{"formula": "Ge(100)-(2×1):Cl (one Cl per dimer atom) with 12.5 O per nm² adsorbed", "case": "reaction H2O(g) → O(surface) + H2(g), in-plane supercell area: 1.28 nm2", "xc": "r2SCAN+rVV10", "remark": "this method missed its lab check on metals; a rebuilt layer, which a real surface needn't reach", "mean ΔE_rxn from zero up to this coverage [eV]": -0.08}
{"formula": "Rh(100) surface carrying 13.9 adsorbed chlorine atoms per nm², with no termination before adsorption", "case": "reaction 1/2 Cl2(g) → Cl(surface), in-plane supercell area: 1.15 nm2", "xc": "RPBE//r2SCAN+rVV10", "remark": "r2SCAN+rVV10 missed its lab check; a rebuilt layer, which a real surface needn't reach; r2SCAN+rVV10's magnetism here may be an artefact", "mean ΔE_rxn from zero up to this coverage [eV]": -0.94, "average reaction energy from 10.5 per nm² to this coverage [eV]": -0.36}
{"formula": "initially bare ZrN(100), after replacing 2.4 N per nm² by 2 O each", "case": "reaction N(surface) + O2(g) → 2 O(surface) + 1/2 N2(g), 0.84 nm² cell", "xc": "RPBE//r2SCAN+rVV10", "remark": "not checked against measurements; a rebuilt layer, which a real surface needn't reach", "mean ΔE_rxn from zero up to this coverage [eV]": -5.51}
{"formula": "initially bare tetragonal SrTiO3(001), TiO2-ended, after replacing 2.5 O per nm² by S", "case": "reaction O(surface) + 1/2 S2(g) → S(surface) + 1/2 O2(g), in-plane supercell area: 1.21 nm2", "xc": "RPBE//r2SCAN+rVV10", "remark": "not checked against measurements; a rebuilt layer, which a real surface needn't reach", "mean ΔE_rxn from zero up to this coverage [eV]": 0.74}
{"formula": "Ru(10-10) surface carrying 26.2 adsorbed hydrogen atoms per nm², with no termination before adsorption", "case": "reaction 1/2 H2(g) → H(surface), in-plane supercell area: 0.92 nm2", "xc": "RPBE//r2SCAN+rVV10", "remark": "r2SCAN+rVV10 missed its lab check; r2SCAN+rVV10's magnetism here may be an artefact", "mean ΔE_rxn from zero up to this coverage [eV]": -0.15, "average reaction energy from 17.4 per nm² to this coverage [eV]": 0.21}
{"formula": "clean p(2×2)-reconstructed Si(100) surface with asymmetric (buckled) dimers after uptake of 6.8 N atoms/nm²", "case": "reaction N(g) → N(surface), in-plane supercell area: 1.18 nm2", "xc": "RPBE//r2SCAN+rVV10", "remark": "r2SCAN+rVV10 missed its lab check on metals; a rebuilt layer, which a real surface needn't reach", "mean ΔE_rxn from zero up to this coverage [eV]": -5.89}
{"formula": "Cl-for-NH2 exchanged GaN(10-10) at 6.1 per nm², with one NH2 on each top Ga and one H on each top N before the exchange", "case": "reaction NH2(surface) + 1/2 Cl2(g) → Cl(surface) + 1/2 N2(g) + H2(g), in-plane supercell area: 0.99 nm2", "xc": "r2SCAN+rVV10", "remark": "not checked against measurements", "mean ΔE_rxn from zero up to this coverage [eV]": -0.87}
{"formula": "initially bare Ag(111), after adsorbing 10.4 O per nm²", "case": "reaction 1/2 O2(g) → O(surface), 0.86 nm² cell", "xc": "r2SCAN+rVV10", "remark": "this method missed its lab check; a rebuilt layer, which a real surface needn't reach", "mean ΔE_rxn from zero up to this coverage [eV]": -0.55, "average reaction energy from 7.0 per nm² to this coverage [eV]": -0.48}
{"formula": "Pd(111) surface carrying 11.4 adsorbed chlorine atoms per nm², with no termination before adsorption", "case": "reaction 1/2 Cl2(g) → Cl(surface), in-plane supercell area: 0.79 nm2", "xc": "r2SCAN+rVV10", "remark": "this method missed its lab check; a rebuilt layer, which a real surface needn't reach; its electronic state is in doubt; r2SCAN+rVV10's magnetism here may be an artefact", "mean ΔE_rxn from zero up to this coverage [eV]": -1.46, "average reaction energy from 7.6 per nm² to this coverage [eV]": -0.96}
{"formula": "Ir(100) surface carrying 13.6 adsorbed chlorine atoms per nm², with no termination before adsorption", "case": "reaction Cl(g) → Cl(surface), in-plane supercell area: 1.18 nm2", "xc": "rev-vdW-DF2//r2SCAN+rVV10", "remark": "r2SCAN+rVV10 missed its lab check; a rebuilt layer, which a real surface needn't reach", "mean ΔE_rxn from zero up to this coverage [eV]": -2.79}
{"formula": "(0001) face of low quartz (SiO2), initially adsorbate-free and closed by Si–O–Si linkages, with HBr adsorbed to an areal density of 3.5 nm⁻²", "case": "reaction HBr(g) → HBr(surface, split or whole), in-plane supercell area: 1.44 nm2", "xc": "rev-vdW-DF2//r2SCAN+rVV10", "remark": "not checked against measurements; a rebuilt layer, which a real surface needn't reach", "average reaction energy from 2.8 per nm² to this coverage [eV]": -0.83}
{"formula": "initially clean (010) facet of α-phase MoO3 with HCl adsorbed to a surface density of 1.5 × 10¹⁴ molecules/cm²", "case": "reaction HCl(g) → HCl(surface, split or whole), in-plane supercell area: 1.29 nm2", "xc": "r2SCAN+rVV10", "remark": "not checked against measurements; the slab may be too thin", "mean ΔE_rxn from zero up to this coverage [eV]": -0.23, "average reaction energy from 0.8 per nm² to this coverage [eV]": -0.26}
{"formula": "Pt(111) surface carrying 7.5 adsorbed iodine atoms per nm², with no termination before adsorption", "case": "reaction 1/2 I2(g) → I(surface), in-plane supercell area: 0.80 nm2", "xc": "RPBE//r2SCAN+rVV10", "remark": "r2SCAN+rVV10 missed its lab check; a rebuilt layer, which a real surface needn't reach; r2SCAN+rVV10's magnetism here may be an artefact", "average reaction energy from 5.0 per nm² to this coverage [eV]": -0.16}
{"formula": "hydroxylated bixbyite Y2O3 (111) slab, 3.1 bridging OH per nm², 0.5 OH per nm² replaced by Br", "case": "reaction OH(surface) + 1/2 Br2(g) → Br(surface) + 1/2 O2(g) + 1/2 H2(g), in-plane supercell area: 1.94 nm2", "xc": "RPBE//r2SCAN+rVV10", "remark": "not checked against measurements", "mean ΔE_rxn from zero up to this coverage [eV]": 0.87}
{"formula": "initially bare rutile SnO2(110), after adsorbing 2.3 HBr per nm²", "case": "reaction HBr(g) → HBr(surface, split or whole), 1.29 nm² cell", "xc": "rev-vdW-DF2//r2SCAN+rVV10", "remark": "not checked against measurements; sensitive to the slab's thickness", "mean ΔE_rxn from zero up to this coverage [eV]": -2.24, "average reaction energy from 1.6 per nm² to this coverage [eV]": -2.16}
{"formula": "diamond(100)-(2×1), with one H on each dimer atom, after replacing 11.9 H per nm² by F", "case": "reaction H(surface) + HF(g) → F(surface) + H2(g), in-plane supercell area: 1.01 nm2", "xc": "HSE06//r2SCAN+rVV10", "remark": "r2SCAN+rVV10 missed its lab check on metals", "mean ΔE_rxn from zero up to this coverage [eV]": 1.10, "average reaction energy from 7.9 per nm² to this coverage [eV]": 1.46}